Simulation summary

5-atom Fe cluster on α-cristobalite SiO$_{2}$(101) with 4.9 F per 100 Å², energetically preferred 3D or upright adsorption geometry
functional: r²SCAN+rVV10
shortest Fe-Fe distance within the cluster: 2.27 Å
shortest distance to a surface O atom: 2.04 Å
net Bader charge on the cluster: 0.95 e
net Hirshfeld spin moment on the cluster: 15.9 μB
adhesion energy against the free cluster frozen in this shape (positive if bound): 1.01 eV

Fe_6 cluster on the clean W-terminated WC(0001) surface, lowest in energy among the flat-lying isomers
functional: r²SCAN+rVV10
shortest Fe-Fe distance within the cluster: 2.69 Å
shortest distance to a surface W atom: 2.50 Å
net Bader charge on the cluster: -0.50 e
net Hirshfeld spin moment on the cluster: 0.3 μB
adhesion energy against the free cluster frozen in this shape (positive if bound): 18.22 eV